First-principles data

When Mg/Mo co-substituted Pca2₁ HfO₂ (Mg on 6.25% of cation sites, Mo on 6.25% of cation sites) (stress-free, one quasi-random Hf28Mg2Mo2O64 cell) is calculated with PBEsol, the mean static permittivity (at fixed strain) is 24.3, the static permittivity along the long axis a (at fixed strain) is 21.3, the static permittivity along b (at fixed strain) is 26.5 and the static permittivity along the polar axis c (at fixed strain) is 25.0.
When Ba/Ta co-substituted Pca2₁ HfO₂ (Ba on 3.12% of cation sites, Ta on 6.25% of cation sites) (stress-free, one quasi-random Hf29Ta2BaO64 cell) is calculated with PBEsol, the mean static permittivity (at fixed strain) is 23.9, the static permittivity along the long axis a (at fixed strain) is 21.4, the static permittivity along b (at fixed strain) is 27.0 and the static permittivity along the polar axis c (at fixed strain) is 23.5.
When Gd-doped monoclinic Hf₀.₂₅Zr₀.₇₅O₂ (P21/c) with Gd on 6.25% of cation sites and charge-compensating vacancies on 1.56% of O sites (stress-free, one quasi-random Zr23Hf7Gd2O63 cell) is calculated with PBEsol, the mean static permittivity (at fixed strain) is 19.8, the lowest principal static permittivity (at fixed strain) is 16.7, the middle principal static permittivity (at fixed strain) is 20.4 and the highest principal static permittivity (at fixed strain) is 22.2.
When o-Hf₀.₅Zr₀.₅O₂ (Pca2₁, polar) with 3.12% of O sites vacant and uncompensated ((001) film at -2% biaxial strain, one quasi-random Hf16Zr16O62 cell) is calculated with r2SCAN (remark: not checked against measurements), the mean static permittivity (at fixed strain) is 22.0, the static permittivity normal to the film (at fixed strain) is 23.5, the mean optical permittivity is 5.27, the static permittivity along the long axis a (at fixed strain) is 19.5, the static permittivity along b (at fixed strain) is 23.2 and the static permittivity along the polar axis c (at fixed strain) is 23.5.
When anion-doped polar o-HfO₂ with 3.12% of the anion sites occupied by N and 1.56% of the O sites vacant as charge compensation ((001) film at 0% biaxial strain, Hf32O61N2 cell) is calculated with r2SCAN (remark: not checked against measurements), the mean static permittivity (at fixed strain) is 21.4, the static permittivity normal to the film (at fixed strain) is 22.2, the mean optical permittivity is 4.78, the static permittivity along the long axis a (at fixed strain) is 19.3, the static permittivity along b (at fixed strain) is 22.7 and the static permittivity along the polar axis c (at fixed strain) is 22.2.
When Mg-doped monoclinic HfO₂ (P21/c) with Mg on 6.25% of cation sites and charge-compensating vacancies on 3.12% of O sites (clamped to the polar phase's (111) plane at -2% biaxial strain, in its own lowest orientation, one quasi-random Hf30Mg2O62 cell) is calculated with r2SCAN (remark: not checked against measurements; the monoclinic phase is strongly distorted), the mean static permittivity (at fixed strain) is 20.1, the static permittivity normal to the film (at fixed strain, with its long axis at about 55° to the film's normal, its twofold axis at about 55° to the film's normal and the normal within its acute angle) is 19.7, the mean optical permittivity is 4.44, the lowest principal static permittivity (at fixed strain) is 15.6, the middle principal static permittivity (at fixed strain) is 19.9 and the highest principal static permittivity (at fixed strain) is 24.7.
When tetragonal (P42/nmc) HfO2 with La on 6.25% of the cation sites and H on 3.12% of the anion sites (stress-free, one quasi-random Hf30La2O62H2 cell) is calculated with r²SCAN+rVV10 (remark: this method missed its lab check; the tetragonal cell is distorted, and is tetragonal only on average), the mean static permittivity (at fixed strain) is 41.2, the lowest principal static permittivity (at fixed strain) is 21.3, the middle principal static permittivity (at fixed strain) is 48.3 and the highest principal static permittivity (at fixed strain) is 54.0.
When polar orthorhombic (Pca21) ZrO₂ with Nd on 6.25% of the cation sites and compensating vacancies on 1.56% of the O sites ((111) film at +2% biaxial strain, one quasi-random Zr30Nd2O63 cell) is calculated with r2SCAN (remark: not checked against measurements), the mean static permittivity (at fixed strain) is 31.5, the static permittivity normal to the film (at fixed strain) is 30.3, the mean optical permittivity is 4.96, the static permittivity along the long axis a (at fixed strain) is 23.3, the static permittivity along b (at fixed strain) is 32.5 and the static permittivity along the polar axis c (at fixed strain) is 38.6.